{"compound": "TiMo3Te8", "space_group": "Pmm2", "system": "Bi substituting for Te (site 3 of 4), 1 in 16", "method": "r2SCAN+rVV10", "unit-cell parameter a [Å]": 3.527, "b [Å]": 14.26, "unit cell dimension c [Å]": 6.203, "mean dopant–neighbour distance over the 3 closest atoms [Å]": 2.969, "relative variation of the volume per atom [%]": -0.033}
{"compound": "Sn4S7Te", "space_group": "Pm", "method": "r2SCAN+D3(BJ)", "unit-cell parameter a [Å]": 6.423, "b [Å]": 3.721, "unit cell dimension c [Å]": 12.21}
{"compound": "L12 CrPt₃", "space_group": "Pm3̄m", "system": "Ga_Cr defect, 1/8 substitution", "method": "r²SCAN", "unit-cell parameter a [Å]": 3.898, "mean dopant–neighbour distance over the 12 closest atoms [Å]": 2.760, "relative variation of the volume per atom [%]": 0.299}
{"compound": "Sc₂C₃N₆", "space_group": "R3̄c", "system": "Ti_Sc defect, 1/8 substitution", "method": "r²SCAN", "unit-cell parameter a [Å]": 5.918, "unit cell dimension c [Å]": 28.94, "relative variation of the volume per atom [%]": -1.425}